DFT results

Crystal	Space group	Case	Functional	Remark	Result
rhombohedral OsRuNaKO6	R-3	-	HSE06	-	HSE06-calculated position of the strongest infrared absorption line 464 cm-1; integrated molar absorption coefficient of the strongest IR line at the HSE06 level 9005 km/mol per formula unit; volume-normalized sum of all IR mode intensities calculated with HSE06 83.40 km/mol per Å³; HSE06 intensity of the strongest IR band as a share of the total IR intensity 80 %; HSE06 maximum zone-center phonon frequency without the non-analytical term correction 672 cm-1
tetragonal ordered GaSb0.5P0.5	I-42d	temperature: 300	Boltzmann equation in PET-MAD, on a structure that the potential relaxed and DFT didn't	-	MLIP-BTE fraction of phonon thermal conductivity arising from intermode tunneling at 300 K 0.53 %; fraction of the scattering of heat-carrying phonons arising from four-phonon (4ph) processes at 300 K in a Boltzmann transport calculation with a machine learning interatomic potential (MLIP) 12.3 %; phonon mean free path at 50% cumulative lattice thermal conductivity at 300 K (BTE, machine-learning potential) 292.1 nm; phonon thermal conductivity along a at 300 K from the BTE with MLIP force constants 27.44 W/(m K); lattice thermal conductivity along the b axis at 300 K from the Boltzmann transport equation with a machine-learning potential 27.44 W/(m K); phonon thermal conductivity along the c axis at 300 K from the BTE with an ML potential 23.63 W/(m K)
orthorhombic LaYO3	Pnma	-	HSE06	-	total magnetic moment per atom 0.00 μB per atom
hexagonal HgPdEr(11-21)	P-62m	-	r2SCAN	-	specific surface energy 1.04 J m⁻²
hexagonal BeTi3B5	P-62m	-	r2SCAN	-	total magnetic moment per atom 0.00 μB per atom
hexagonal Ni3KCs2O6	P6/mmm	-	r2SCAN+U	-	average volume per atom 18.2 Å3/atom
CaDyLuTa2WN6	C2221	(001) surface	r2SCAN	-	specific surface energy 2.47 J m⁻²
CuPt3BS5	P2221	-	r2SCAN	-	density 8.09 g/cm^3; decomposition energy ΔEd (compound minus competing phases) 13 meV/atom; E_coh per atom 4.68 eV/atom
trigonal Al2KGeAs	P3m1	temperature: 300	Boltzmann equation in PET-MAD, on a structure that the potential relaxed and DFT didn't	-	MLIP-BTE fraction of phonon thermal conductivity arising from intermode tunneling at 300 K 1.49 %; fraction of the scattering of heat-carrying phonons arising from four-phonon (4ph) processes at 300 K in a Boltzmann transport calculation with a machine learning interatomic potential (MLIP) 14.1 %; phonon mean free path at 50% cumulative lattice thermal conductivity at 300 K (BTE, machine-learning potential) 29.1 nm; phonon thermal conductivity along a at 300 K from the BTE with MLIP force constants 7.29 W/(m K); lattice thermal conductivity along the b axis at 300 K from the Boltzmann transport equation with a machine-learning potential 7.29 W/(m K); phonon thermal conductivity along the c axis at 300 K from the BTE with an ML potential 2.39 W/(m K)
hexagonal ordered WSe1.5S0.5	P-6m2	-	HSE06+D3	-	total magnetic moment per atom 0.00 μB per atom
Mg3Bi2	I-42d	temperature: 300	derived from AMSET without the carriers' screening of phonons (r2SCAN's bands fitted to HSE06's, with spin-orbit coupling), and from the phonons' Boltzmann equation (r2SCAN)	-	ZT_max (p-type, T = 900 K, κph scaled from 300 K) 1.30
Sr4CrV3O12	Cmmm	-	r2SCAN+U	-	max. atomic moment 2.26 μ_B; μ_0M_s 0.00 T; E(lowest non-FM order) − E(FM) -35 meV per magnetic atom
orthorhombic SnZr3O	Cmcm	-	r2SCAN	-	shear modulus 54 GPa; Young's modulus 144 GPa
rhombohedral BeB2O4	R-3	-	HSE06	-	calculated minimum vertical gap between the valence and conduction bands 9.61 eV
CdZn3(CN2)4	C2	-	an optimally tuned hybrid (PBE-based)	-	tuned percentage of short-range HF exchange 31.1 %; quadratic spread of the Wannier function used to tune the functional 4.12 Å²
triclinic Al3Ga2SI9	P-1	-	HSE06	-	calculated energy gap 3.03 eV
rhombohedral Cs7Pb7O12B	R3	-	r2SCAN	-	formation energy from the elements -1.49 eV/atom
cubic AlCoV6	Pm-3	spin-orbit: if heavy	anisotropic Eliashberg theory in r2SCAN	-	superconducting transition temperature from anisotropic Eliashberg theory in r2SCAN, including any correction for spin-orbit coupling 14.0 K
Ba5Rh2Pd2Ge4H5F	I-4m2	-	r2SCAN	-	shear modulus 16 GPa; Young's modulus 44 GPa
Pt5Te6	R-3m	-	r2SCAN+D4	-	average volume per atom 23.6 Å3/atom
rhombohedral Ga2SrP2	R-3m	-	r2SCAN	-	total magnetic moment per atom 0.00 μB per atom
cubic Zr3MgP4	Pm-3m	-	anisotropic Eliashberg theory in r2SCAN	-	Tc within anisotropic Migdal-Eliashberg theory at the r2SCAN level 2.1 K
NiPdO2	Pmmm	temperature: 300, mass of: O, mass: 32.0	Boltzmann equation in r2SCAN+U, with O's mass set to 32	without scattering by electrons	b-axis κL at 300 K (r2SCAN+U, phonon BTE, one element's mass altered) 60.15 W/(m K); c-axis lattice thermal conductivity at 300 K from the Boltzmann transport equation in r2SCAN+U with the atomic mass of one element modified 57.78 W/(m K)
MgGaF3	Pm-3m	-	r2SCAN	-	average volume per atom 12.6 Å3/atom